Simulation summary

When monoclinic Ag<sub>4</sub>Y<sub>4</sub>Se<sub>3</sub>STe<sub>4</sub> (Pm) (+3.6% shear deformation between [001] and [010]) is calculated with HSE06 hybrid DFT (remark: doubtful), the CBM effective mass is 0.56 m0. We ran DFT (PBEsol) on tetragonal InK<sub>2</sub>CsBr<sub>4</sub> (I4/mmm) and found that its CBM effective mass is 0.47 m0. We ran MVS on tetragonal CO<sub>2</sub> (P4<sub>2</sub>/mnm) (pressurized to 8 GPa) and found that its CBM effective mass is 0.83 m0. We ran SG4 on InGa4P2As3 (Imm2) and found that its CBM effective mass is 0.04 m0. We ran DFT (PBEsol) on Ni<sub>2</sub>SiO<sub>4</sub> spinel (pressurized to 10 GPa) and found that its CBM effective mass is 1.02 m0. We ran TASK on a 2D slab of InSiTe<sub>3</sub> and found that its CBM effective mass is 0.38 m0. We ran r2SCAN-L on ZnCdTe2 (P-4m2) (+1.5% uniaxial strain along [110]) and found that its CBM effective mass is 0.10 m0. When rhombohedral MgCaPH (R-3m) ((0001) plane strained biaxially by +2%) is calculated with HSE06 hybrid DFT, the CBM effective mass is 0.47 m0. When cubic BiHgBaCs (F-43m) is calculated with WC, the CBM effective mass is 0.15 m0. When WS2 (P-6m2) (-0.75% biaxial strain in the (0001) plane) is calculated with rev-vdW-DF2, the CBM effective mass is 0.53 m0. We ran rVV10 on monoclinic C<sub>8</sub>H<sub>18</sub>N<sub>2</sub>Te<sub>4</sub> (C2/m) and found that its CBM effective mass is 1.22 m0. We ran TASK on CaInI3 (R3m) and found that its CBM effective mass is 0.86 m0. When triclinic SnCaSrGeSe<sub>4</sub> (P1) is calculated with r2SCAN meta-GGA, the CBM effective mass is 0.37 m0. When rhombohedral In<sub>2</sub>MgS<sub>4</sub> (R-3m) is calculated with r2SCAN+D3(BJ), the CBM effective mass is 0.21 m0. We ran PBEsol+D3 on monoclinic C<sub>3</sub>BrN (P2<sub>1</sub>/m) (pressurized to 2 GPa) and found that its CBM effective mass is 0.72 m0. When tetragonal AlNaSiSe<sub>4</sub> (I-4) (keeping the AgAlSiSe<sub>4</sub> lattice) is calculated with SCAN, the CBM effective mass is 0.66 m0. When C10Cl4N4S4 (P21/c) is calculated with rVV10, the CBM effective mass is 3.61 m0. When rhombohedral In<sub>2</sub>BaO<sub>4</sub> (R-3m) (+3.6% shear deformation between [1-100] and [11-20]) is calculated with rev-vdW-DF2, the CBM effective mass is 0.37 m0. We ran DFT-LDA on CdZn5Se4Te2 (P31m) (-1.6% biaxial strain in the (0001) plane) and found that its CBM effective mass is 0.08 m0. We ran GLLB-SC on W4S6TeSe (P1) and found that its CBM effective mass is 0.59 m0. We ran DFT-LDA on orthorhombic Li<sub>2</sub>RbBrCl<sub>2</sub> (Immm) (-1.6% uniaxial strain parallel to [010]) and found that its CBM effective mass is 0.39 m0. When C16F8I2 (P21/c) is calculated with rVV10 (remark: doubtful), the CBM effective mass is 2.59 m0. When monoclinic Cd<sub>4</sub>GeSiO<sub>8</sub> (P2/m) ((010) in-plane biaxial strain of +2.4%, no out-of-plane cell relaxation) is calculated with DFT (PBEsol), the CBM effective mass is 0.14 m0. When monoclinic Zr<sub>2</sub>LaNaO<sub>6</sub> (C2/c) is calculated with N12, the CBM effective mass is 0.83 m0. We ran DFT-LDA on Ba2Zn2PSbO (Cm) and found that its CBM effective mass is 0.23 m0. When monoclinic C<sub>3</sub>Cl<sub>3</sub>N<sub>3</sub> (C2/c) (pressurized to 4 GPa) is calculated with r2SCAN+D3(BJ), the CBM effective mass is 2.23 m0. When C14H6Br2O2 (P-1) (at 8 GPa) is calculated with MGGAC (remark: doubtful), the CBM effective mass is 1.56 m0. We ran DFT (PBEsol) on monoclinic ordered ZnS<sub>0.5</sub>Se<sub>0.5</sub> (Cm) (ε = +1% along [100], all other strain components zero) and found that its CBM effective mass is 0.13 m0. When C10H22 (P-1) (at 1 GPa) is calculated with rVV10 (remark: doubtful), the CBM effective mass is 0.82 m0. When tetragonal MoSrS<sub>4</sub> (I4<sub>1</sub>/amd) ((001) plane strained biaxially by +1.5%) is calculated with r2SCAN meta-GGA, the CBM effective mass is 0.61 m0. We ran r2SCAN meta-GGA on orthorhombic Bi<sub>2</sub>PtCs<sub>2</sub> (Cmcm) (keeping the Cs<sub>2</sub>PtSb<sub>2</sub> lattice) and found that its CBM effective mass is 0.25 m0. When triclinic InAs<sub>7</sub>O<sub>12</sub> (P1) is calculated with rev-vdW-DF2 (remark: doubtful), the CBM effective mass is 1.66 m0.